{"compound": "magnesia (MgO)", "space_group": "Fm-3m", "system": "Cd-on-Mg substitution, charge +1, spin 1/2, about D2h symmetry, nucleus: Mg with 6 O at 2.05 to 2.12 Å, 2.12 Å from the atom with the most spin, mean of 2 alike", "method": "DFT-HSE06", "²⁵Mg nuclear quadrupole coupling constant [MHz]": 1.84, "EFG asymmetry parameter η": 0.02, "site spin magnetisation (Voronoi-cell integration) [electrons]": 0.005, "p-orbital spin population in the atom's PAW sphere [electrons]": 0.001, "d contribution to the site's PAW-sphere spin magnetisation [electrons]": 0.001}